## C at the Σ9 (114)[1-10] symmetric tilt grain boundary in fcc Ir, one solute atom per 1.25 nm²
GGA-PBEsol results
remark: the same calculation in r2SCAN missed its lab check
segregation energy at the most stable site, relative to an interstitial site in bulk Ir (negative = favorable segregation): -1.65 eV

## N at the Ir(111)/α-quartz SiO2(0001) coincidence interface with O-terminated SiO2, area per solute 0.83 nm², supercell with 13:4 surface cells, rotation angle 13.9°, in-plane strains in SiO2 of -0.4% and -0.4%
RPBE results
remark: not checked against measurements; an idealized interface, with no sites tried inside the SiO2; the partner has distorted
segregation energy at the most stable site, relative to an interstitial site in bulk Ir (negative = favorable segregation): -1.88 eV

## interfacial B in the Ir(111)/Ti-TiN(111) coincidence interface (Ti-terminated TiN), area per solute 1.02 nm², supercell with 16:13 surface cells, rotation angle 13.9°, in-plane strains in TiN of 0.8% and 0.8%
GGA-PBEsol results
remark: not checked against measurements; an idealized interface, with no sites tried inside the TiN
segregation energy at the most stable site, relative to an interstitial site in bulk Ir (negative = favorable segregation): -0.94 eV